DFT results

splitting of Si(CH3)(OH)2–OSiH3 (a cluster mimicking low-k organosilica) at the Si–O bond by HF2⁻ under aqueous conditions, 3 further explicit waters, etchant at 1 mol/L, associative path by ωB97M-V/SMD//B3LYP-D4 (remark: this method missed its lab check) => ΔG(separated reactants → reactant complex) at 25 °C 12.5 kJ/mol, ΔG at 25 °C from the separated reactants to the first transition state (Si–F bond formation with hydrogen transfer) 57.8 kJ/mol, G_rel of the intermediate (adduct, 25 °C, separated reactants as reference) 44.2 kJ/mol, ΔG‡ of the second TS (Si–O scission with H transfer, 25 °C) measured from the separated reactants 50.4 kJ/mol, ΔG of the product complex vs. separated reactants (25 °C) 8.9 kJ/mol
breaking of the Ga–N bond in the GaN model compound Ga(OH)2(H2O)-NHGa(OH)2(H2O) by ethanoic acid under aqueous conditions, 3 further explicit waters, etchant at 1 mol/L, a path on which the metal first binds the new group by ωB97M-V/C-PCM//B3LYP-D4 (remark: this method missed its lab check; includes the metal's uptake of water; the metal may hold too few waters; forms with a further bridge, which can be much lower, were left out) => ΔG(separated reactants → reactant complex) at 25 °C -3.2 kJ/mol, ΔG at 25 °C from the separated reactants to the first transition state (Ga–O bond formation with hydrogen transfer) 12.8 kJ/mol, Gibbs free energy change from the separated reactants to the bond-intact intermediate bearing a new non-water ligand on the metal center at 25 °C -3.9 kJ/mol, ΔG‡(TS2) with respect to the separated reactants for Ga–N bond scission at 25 °C 26.2 kJ/mol, ΔG of the product complex vs. separated reactants (25 °C) -36.5 kJ/mol
H2SO4-promoted Si–N hydrolysis of the silicon nitride model cluster Si(OH)3-NHSiH3 in water, 3 further explicit waters, etchant at 1 mol/L, its parts already together, associative path by r²SCAN-D4/SMD//B3LYP-D4 (remark: this method missed its lab check) => ΔG(separated reactants → reactant complex) at 25 °C 13.1 kJ/mol, G_rel of the intermediate (adduct, 25 °C, separated reactants as reference) 3.0 kJ/mol, ΔG‡ of the second TS (Si–N scission with H transfer, 25 °C) measured from the separated reactants 19.8 kJ/mol, ΔG of the product complex vs. separated reactants (25 °C) -42.5 kJ/mol
the aqueous cleavage of the Si-C bond of Si(OH)3-C2H5 (a cluster model of a low-k film, as made or after a plasma) by HF, 3 further explicit waters, etchant at 1 mol/L, associative path by PBE0-D3(BJ)/SMD//B3LYP-D4 (remark: this method missed its lab check) => ΔG(separated reactants → reactant complex) at 25 °C 17.7 kJ/mol, ΔG at 25 °C from the separated reactants to the first transition state (Si–F bond formation with hydrogen transfer) 76.8 kJ/mol, G_rel of the intermediate (adduct, 25 °C, separated reactants as reference) 65.3 kJ/mol, Gibbs free energy of TS2 (Si–C bond cleavage with H transfer) relative to the separated reactants at 25 °C 161.2 kJ/mol, ΔG of the product complex vs. separated reactants (25 °C) -93.4 kJ/mol
Y-O bond breaking by HF(aq) plus H3O⁺(aq) in Y2O3 modeled as an Y(OH)2(H2O)-OY(OH)2(H2O) cluster, 3 further explicit waters, etchant at 1 mol/L, its parts already together, a path on which the metal first binds the new group by PBE0-D3(BJ)/SMD//B3LYP-D4 (remark: this method missed its lab check; includes the metal's uptake of water; the metal may hold too few waters; forms with a further bridge, which can be much lower, were left out) => ΔG(separated reactants → reactant complex) at 25 °C -161.9 kJ/mol, ΔG of TS1 for Y-F bond formation at 25 °C with respect to the separate reactants -138.6 kJ/mol, Gibbs free energy of the first intermediate (bond intact, new non-water ligand on the metal) relative to the separated reactants at 25 °C -173.2 kJ/mol, ΔG(TS2, 2 H transfers) vs. separated reactants at 25 °C -152.7 kJ/mol, relative Gibbs energy ΔG of INT2 (bond uncleaved, incoming non-water group bound to the metal, 25 °C, separated reactants as zero) -149.6 kJ/mol, ΔG of the product complex vs. separated reactants (25 °C) -150.1 kJ/mol
aqueous cleavage of the Ge-O bond of GeH(GeH3)2-OH (a cluster model of germanium) by H2O2 (keeping its O-O bond), 3 further explicit waters, etchant at 1 mol/L, associative path by PBE0-D3(BJ)/SMD//B3LYP-D4 (remark: this method missed its lab check) => ΔG(separated reactants → reactant complex) at 25 °C 18.5 kJ/mol, G_rel of the 1st TS (Ge–O formation with 2-fold H transfer, 25 °C, separated reactants as reference) 92.4 kJ/mol, G_rel of the intermediate (adduct, 25 °C, separated reactants as reference) 91.7 kJ/mol, ΔG_TS2 (Ge-O breaking + 2 H transfers, T = 25 °C, relative to the free reactants) 91.7 kJ/mol, ΔG of the product complex vs. separated reactants (25 °C) 13.3 kJ/mol
aqueous oxidation of the Si-Si bond of SiH2(OH)-Si(GeH3)3 (a cluster model of SiGe) by peracetic acid, 3 further explicit waters, etchant at 1 mol/L, multistep oxidation by PBE0-D3(BJ)/SMD//B3LYP-D4 (remark: this method missed its lab check) => ΔG(separated reactants → reactant complex) at 25 °C 18.2 kJ/mol, G_rel of the intermediate (adduct, 25 °C, separated reactants as reference) 66.9 kJ/mol, free energy of the second transition state (formation of the Si-O bond with cleavage of the Si-Si and O-O bonds) with respect to the isolated reactants at 25 °C 71.0 kJ/mol, ΔG of the product complex vs. separated reactants (25 °C) -468.3 kJ/mol
the aqueous cleavage of the Si-O bond of SiH2(OH)-OSiH3 (a cluster model of hydrogen silsesquioxane) by acid hydrolysis with H3O⁺, 3 further explicit waters, etchant at 1 mol/L, associative path by PBE0-D3(BJ)/SMD//B3LYP-D4 (remark: this method missed its lab check; probably too high, as the hydronium must stay beside the bond) => ΔG(separated reactants → reactant complex) at 25 °C 27.5 kJ/mol, G_rel of the intermediate (adduct, 25 °C, separated reactants as reference) 77.5 kJ/mol, ΔG of the product complex vs. separated reactants (25 °C) 47.4 kJ/mol